Computed values

When the carbon-magnesium pair (C_{B}–Mg_{B}) in hexagonal boron nitride (at the measured lattice, charge +1, spin 1/2, about C1 symmetry, nucleus: B with 3 N at 1.42 to 1.44 Å, 1.42 Å from the atom with the most spin) is calculated with hybrid DFT (HSE06) (remark: in a test radical the isotropic part was over 25% off the all-electron value), the A(¹¹B) principal value (smallest in magnitude) is -8.65 MHz, the intermediate-magnitude principal value of the ¹¹B hyperfine tensor is -18.0 MHz, the boron-11 HFC principal value (largest in magnitude) is -21.0 MHz and the core polarisation term of the ¹¹B isotropic HFCC is 1.02 MHz.